First-principles data

Calculations on SrSc4Zn5(110) [P4/mmm, #123] (t_film = 9.6 Å) with PBEsol yield a DOS near E_F (about ±0.2 eV) of 1.024 states/eV per atom.
Calculations on NbPtGe(010) [P2_1/m, #11] (t_film = 5.8 Å) with r2SCAN yield a DOS near E_F (about ±0.2 eV) of 0.794 states/eV per atom.
With PBEsol, we obtain for SnCdSe2 [P4/mmm, #123] a DOS near E_F (about ±0.2 eV) of 0.202 states/eV per atom and a mean Fermi velocity ⟨v_F⟩ of 7.308 10⁵ m/s.
Calculations on Ti2W2C3(001) [C2/m, #12] (t_film = 10.3 Å) with PBEsol yield a DOS near E_F (about ±0.2 eV) of 0.520 states/eV per atom.
With LDA, we obtain for Heusler MgPd2Sb(110) (t_film = 4.6 Å) a DOS near E_F (about ±0.2 eV) of 0.432 states/eV per atom.
Calculations on Sr3Co2O4Cl2(101) [I4/mmm, #139] (t_film = 3.8 Å) with LDA yield a DOS near E_F (about ±0.2 eV) of 0.868 states/eV per atom, a spin polarisation in the vicinity of the Fermi level of -86.51 % and a largest local spin magnetic moment μ_spin of 2.352 μB.
With LDA (VWN), we obtain for an ultrathin sheet of LuHCl [R-3m, #166] (1L) a DOS near E_F (about ±0.2 eV) of 0.146 states/eV per atom.
Calculations on ordered SnS0.5SeTe0.5(110) [Imm2, #44] (t_film = 5.4 Å) with PBEsol yield a DOS near E_F (about ±0.2 eV) of 0.198 states/eV per atom.
With PBEsol, we obtain for Ru5Ni [R32, #155] a DOS near E_F (about ±0.2 eV) of 0.965 states/eV per atom, a G_Hill of 166.4 GPa, a VRH Young's modulus of 426.9 GPa, an elastic constant C11 of 572.7 GPa, an elastic constant C12 of 209.7 GPa and an elastic constant C13 of 189.2 GPa.
With r2SCAN, we obtain for a (11-20) film of W2Al (about 13 Å thick ({110} on the underlying cubic axes), with Cu for the outermost Al) a DOS near E_F (about ±0.2 eV) of 0.666 states/eV per atom.
Calculations on CuS2 [R-3m, #166] with r2SCAN yield a DOS near E_F (about ±0.2 eV) of 0.413 states/eV per atom and a mean Fermi velocity ⟨v_F⟩ of 6.298 10⁵ m/s.
With HSE06, we obtain for a thin (001)-oriented layer of AuCuIn (~14 Å thick, indexed on the ordered crystal's axes, outermost In replaced by Sn) (remark: doubtful) a DOS near E_F (about ±0.2 eV) of 0.316 states/eV per atom.
With LDA, we obtain for ordered Zr0.5Ti0.5B2 [P6/mmm, #191] a DOS near E_F (about ±0.2 eV) of 0.127 states/eV per atom.
Calculations on Nb3B4(100) [Immm, #71] (t_film = 7.8 Å) with PBEsol yield a DOS near E_F (about ±0.2 eV) of 0.305 states/eV per atom.
Calculations on Pd2CuIn [I4/mmm] with vdW-DF3-opt1 yield a DOS near E_F (about ±0.2 eV) of 0.248 states/eV per atom and a mean Fermi velocity ⟨v_F⟩ of 10.18 10⁵ m/s.
Calculations on NbV2Ga2(001) [C2/m, #12] (t_film = 9.7 Å) with HSE06 yield a DOS near E_F (about ±0.2 eV) of 0.309 states/eV per atom, a spin polarisation in the vicinity of the Fermi level of 2.88 % and a largest local spin magnetic moment μ_spin of 2.422 μB.
With optB88-vdW, we obtain for LaY5Bi6(010) [C2/m, #12] (t_film = 6.7 Å) a DOS near E_F (about ±0.2 eV) of 0.617 states/eV per atom.
With SOGGA, we obtain for the (100) surface of Mg5In2Ga [I4/mmm] (11.1 Å film) (remark: doubtful) a DOS near E_F (about ±0.2 eV) of 0.455 states/eV per atom.
Calculations on Sr3MgIn2(110) [P4/mmm, #123] (t_film = 5.7 Å) with PBEsol (remark: doubtful: this method may have relaxed the cell to another structure than the given one) yield a DOS near E_F (about ±0.2 eV) of 0.974 states/eV per atom.
Calculations on hexagonal C40 TiSi2(11-20) (t_film = 6.2 Å) with r2SCAN yield a DOS near E_F (about ±0.2 eV) of 0.640 states/eV per atom.
With SG4, we obtain for a (110) film of MgHfZrAg (about 9 Å thick, with Au for the outermost Ag) a DOS near E_F (about ±0.2 eV) of 0.882 states/eV per atom.
Calculations on the (100) surface of Ba4Sr4Ca5 [I4/m] (14.8 Å film) with AM05 yield a DOS near E_F (about ±0.2 eV) of 1.486 states/eV per atom.
With LDA, we obtain for VMo2(001) [I4/mmm, #139] (t_film = 9.2 Å) a DOS near E_F (about ±0.2 eV) of 1.647 states/eV per atom.
Calculations on the (0001) surface of Rh2Cu2Zn3 [R-3m] (18.1 Å film) with HSE06 yield a DOS near E_F (about ±0.2 eV) of 0.334 states/eV per atom.